Computed values

ThPaPt2 (space group P2_1/c, #14)
functional: r2SCAN
remark: the magnetic order is undecided
maximum magnetic moment on an individual atom: 0.36 μB
magnetization: 0.00 T
magnitude of the spin polarisation P at the Fermi energy: 0.0 %
energy gain of the FM state over the most stable alternative spin configuration: -1 meV per magnetic atom

LiCrF6 (space group R-3, #148)
functional: r²SCAN+U
remark: the magnetic order is undecided
maximum magnetic moment on an individual atom: 0.87 μB
magnetization: 0.13 T
energy gain of the FM state over the most stable alternative spin configuration: 1 meV per magnetic atom